First-principles data

bare C54 TiSi₂(001) surface, reaction [C4H9S]* + HfCl4 → Cl* + [C4H9S]HfCl3 at a full inhibitor layer of butanethiol (bound by BuSH → C4H9S* + H*; 5.1 per nm²), 1.57 nm² cell
functional: r²SCAN+rVV10
remark: not checked against measurements; other bonds change too; the slab has a lower form
ΔE, separated reactants → adsorbed products: 0.44 eV
ΔE_rxn (separated reactants → separated products): 1.00 eV

N(CH₃)₂* + H₂O* → HN(CH₃)₂* + OH* on Mo(321)
functional: rev-vdW-DF2
remark: not checked against measurements
surface reaction energy ΔE, each adsorbate in its own cell: -0.51 eV

amorphous SiO₂ surface bearing 4.1 OH groups per nm², reaction O-[C3H9Si]* + Hf(OiPr)4 → O-Hf(OiPr)3* + [C3H9Si]OiPr (Hf(OiPr)4 = tetraisopropoxohafnium) at a full inhibitor layer of (dimethylamino)trimethylsilane (bound by SiMe3(NMe2) + H* → SiC3H9* + C2H7N; 2.8 per nm²), less one molecule per cell,, 1.45 nm² cell
functional: optB88-vdW//r²SCAN+rVV10
remark: not checked against measurements; one patch of a glass that a learned potential made; the slab has a lower form
ΔE, separated reactants → adsorbed products: -1.09 eV
ΔE_rxn (separated reactants → separated products): -0.74 eV

Si(100) 2×1 with both atoms of every dimer bearing one H, etch step F2(g) → F (on a further Si and a further Si) + F (on its neighbour Si), with the surface's Si-Si parted (the first reaction of F2 near the Ge-Si dimer bond of (*Si)2(*SiH)GeH; Ge in place of the reacting Si atom), 1.18 nm² cell
functional: r²SCAN+rVV10
remark: not checked against measurements
reaction energy ΔEr from the isolated reactants to the product: -5.96 eV

CHNH* dissociation to CNH* + H* on the TiN(100) surface exposing both N and Ti
functional: optB88-vdW//rev-vdW-DF2
remark: not checked against measurements
surface reaction energy ΔE, each adsorbate in its own cell: 1.23 eV

bare Ru(0001) surface, reaction Ru(EtCp)(NC4H4) → C11H12NRu* + H* (by C-H scission; Ru(EtCp)(NC4H4) = (ethylcyclopentadienyl)(pyrrolyl)ruthenium) at a full inhibitor layer of (dimethylamino)trimethylsilane (bound by SiMe3(NMe2) → SiC5H14N* + ½ H2; 1.9 per nm²), 1.57 nm² cell
functional: optB88-vdW//r²SCAN+rVV10
remark: not checked against measurements; the inhibitors move aside, over an unknown barrier
ΔE, separated reactants → adsorbed products: -0.67 eV

the reaction HCN* → CN* + H* on Al/Rh-terminated RhAl(110)
functional: optB88-vdW//rev-vdW-DF2
remark: not checked against measurements
surface reaction energy ΔE, each adsorbate in its own cell: -0.18 eV

amorphous HfO₂ surface bearing 6.7 OH groups per nm², reaction O-H* + Ru(C6H6)(chd) → O-Ru(C6H6)(chd·H)* (Ru(C6H6)(chd) = (benzene)(1,3-cyclohexadiene)ruthenium), 1.19 nm² cell
functional: r²SCAN+rVV10
remark: not checked against measurements; one patch of a glass that a learned potential made
ΔE, separated reactants → adsorbed products: -0.74 eV